polar orthorhombic (Pca21) Hf0.5Zr0.5O2 with Nb on 6.25% of the cation sites and N on 3.12% of the anion sites, stress-free, one quasi-random Hf15Zr15Nb2O62N2 cell by r2SCAN+rVV10 (remark: not checked against measurements) => B_VRH 216 GPa, GH 114 GPa
Zn and Hf co-doped wurtzite GaN (12.5% and 12.5% of cation sites, respectively), fully relaxed, single Ga36Zn6Hf6N48 SQS by hybrid DFT (HSE06) (remark: not checked against measurements) => thickness-mode electromechanical coupling coefficient kt² 5.7 %
α-cristobalite SiO2(101) with 4.9 single silanols per nm², C atom (in C16H36MgN4; bonded to H, N and 2 C; one of 4 alike) of reacted bis(N,N'-diisopropylacetamidinato)magnesium (turned into C16H36MgN4 (with H2 from the slab, on O)), coverage 0.61 per nm² by r2SCAN ΔSCF on r2SCAN+rVV10 geometries (remark: its lab check passed, but had no case like this; other products may be lower) => C 1s XPS binding energy referred to the vacuum level of the surface before adsorption and calibrated to a single measured peak 291.90 eV
an isolated pair of neutral Cr and Br atoms, lowest electronic state found, relative to the separate atoms by scalar-relativistic CCSD(T) (remark: not checked against measurements) => energy relative to the separated atoms at R = 0.9 Å 183.1 eV, energy relative to the separated atoms at R = 1 Å 115.6 eV, energy relative to the separated atoms at R = 1.2 Å 47.77 eV, energy relative to the separated atoms at R = 1.3 Å 30.44 eV, energy relative to the separated atoms at R = 1.4 Å 19.14 eV, energy relative to the separated atoms at R = 1.5 Å 11.42 eV
LiNbO3-type lithium tantalate, F substitutional on O by hybrid DFT (HSE06) (remark: this method missed its lab check on levels) => zero-phonon transition energy for hole capture by the q = 0 defect 5.20 eV, lattice relaxation energy for hole capture by the 0 charge state 0.80 eV, average phonon energy for hole capture in charge state 0 92 meV, lower-bound estimate of the Huang–Rhys parameter S for hole trapping in charge state 0 8.8, classical hole capture barrier from the configuration coordinate diagram (initial charge 0) 6.01 eV, free-to-bound emission peak (radiative hole capture, initial q = 0) 4.39 eV
gas-phase dissociative ionization e⁻ + isoprene → CH2CHCCH2 + CH3⁺ + 2 e⁻, parent molecule: 2-methyl-1,3-butadiene by ωB97M-V//ωB97X-D3(BJ) => minimum energy thermochemically required for the reaction at 0 K 13.55 eV
monoclinic NaGe6As6 (C2/m, No. 12), r2SCAN-relaxed structure, b < c < a by r2SCAN+SOC + Boltzmann transport with a constant mean free path (remark: the same calculation in r2SCAN missed its lab check; a component's sign depends on the scattering that is assumed; so anisotropic that a polycrystal's value can lie far from the mean) => direction-averaged ordinary low-field Hall coefficient RH at 295 K (negative for electrons) -10.7 ×10⁻¹⁰ m³/C
vacancy-compensated Mg-doped Pca2₁ HfO2, Mg on 3.12% of cation sites and vacancies on 1.56% of O sites, εxx = εyy = -2% referred to the polar phase's (001) plane, this phase's own lowest-energy orientation, one SQS realization, Hf31MgO63 by r2SCAN+rVV10 => cell volume normalized per cation site 32.99 Å³, in-plane film stress, averaged over the two in-plane directions (tensile > 0) -1.3 GPa
gas-phase reaction MoF6 + SiH(NH2)3 → MoHF5 + SiF(NH2)3, second reactant: a molecular model of a hydride on nitride; surface modeled: silicon nitride by ωB97X-D3(BJ) => distance between the Mo and F atoms of the reacting bond in the first reactant 1.82 Å, Mayer bond order of the reacting Mo-F bond in the first reactant 0.97, first reactant's Hirshfeld charge on molybdenum 1.15 e, r(Si-H) for the reacting bond of reactant 2 1.49 Å, MBO of the reacting Si–H bond in reactant 2 0.95, Si Hirshfeld charge (reactant 2) 0.42 e
SiH(NMe2)3 adsorbed on bare Si(100), with buckled dimers (p(2×2)), coverage 0.85 per nm², intact by r2SCAN+rVV10 (remark: at best metastable, as a reacted form is lower in r2SCAN+rVV10) => Q_Bader(adsorbate), net -0.10 e, vacuum-level change caused by the adsorbate -2.18 eV
InGaZnO4 quenched into the amorphous state at 3 K ps⁻¹, O atom (neighbours Ga at 1.82 Å (which has 3 O), Ga at 1.89 Å (4 O), Zn at 2.18 Å (4 O); 2.22 Å from the defect) at an O vacancy holding one H (charge 0; as H on metal; the missing O was bonded to 1 In, 1 Ga and 1 Zn; nearest metals Zn at 1.7 Å, In at 2.0 Å, Ga at 2.4 Å, Ga at 3.4 Å and Ga at 3.6 Å) by DFT (r2SCAN) (remark: a learned potential made the glass; this form is never the stable one in HSE06) => s-projected atomic spin population (PAW sphere) 0.004 electrons, p contribution to the atom's net spin in its projector augmented-wave (PAW) sphere 0.078 electrons
clean (100) surface of TiN, (benzene)(1,3-cyclohexadiene)ruthenium adsorbed on a full inhibitor layer of aniline (bound by aniline → C6H6N* + ½ H2; 4.5 per nm²), supercell area 1.78 nm², p_gas = 10 Pa by transition-state theory on rev-vdW-DF2//r2SCAN+rVV10 (remark: not checked against measurements; with estimated vibrations) => lg θeq for molecular adsorption at 250 °C, with no reactions considered -10.1
amorphous indium-gallium oxide (3:1 In:Ga), In atom (bonded to 5 O at 2.08 to 2.24 Å), quenched sample no. 1, free of defects by r2SCAN with semicore states (remark: such values missed their lab check, which had only other elements; a learned potential made the glass) => ¹¹⁵In nuclear quadrupole coupling constant (C_Q) -256 MHz
the aqueous cleavage of the Si-Cl bond of Si(OSiH3)2(OH)-Cl (a cluster model of SiO2 with leftover Cl) by HF, 3 further explicit waters, etchant at 1 mol/L, associative path by r2SCAN-D4/SMD//B3LYP-D4 (remark: this method missed its lab check) => Gibbs free energy of association of the separated reactants into the reactant complex at 25 °C 17.8 kJ/mol, ΔG_TS1 vs. isolated reactants (Si–F bond making plus 2 H transfers, T = 25 °C) 40.5 kJ/mol, free energy ΔG of the reaction intermediate referenced to infinitely separated reactants (adduct, 25 °C) 20.3 kJ/mol, relative Gibbs energy of the post-reaction complex (25 °C, separated reactants as zero) -31.0 kJ/mol
bare Cu(111), reaction RuO4 → RuO3* + O* at a full inhibitor layer of butylphosphonic acid (bound by BuPO3H2 → PC4H10O3* + ½ H2; 5.4 per nm²), 1.48 nm² cell, gas at 10 Pa by transition-state theory on rev-vdW-DF2//r2SCAN+rVV10 (remark: not checked against measurements; a higher saddle may lie on the way; from a constrained structure, not a true saddle; the adsorbed precursor is ionized, so this holds only at about one per cell; the inhibitors move aside, over an unknown barrier; the product can fall back, so it assumes a further step that takes 1 s; with estimated vibrations) => common logarithm of the net per-site reaction rate in s⁻¹ at 150 °C, competition from other reactions ignored -31.9, common logarithm of the net per-site reaction rate in s⁻¹ at 250 °C, competition from other reactions ignored -28.1, common logarithm of the net per-site reaction rate in s⁻¹ at 350 °C, competition from other reactions ignored -25.6
gaseous SeS2, name: selenium disulfide by r2SCAN-D4//ωB97X-D3(BJ) (remark: not checked against measurements) => adiabatic ionisation potential (AIP) for forming the rearranged cation 8.79 eV, VEA 2.43 eV, E(neutral) − E(anion) at the anion's equilibrium geometry 2.62 eV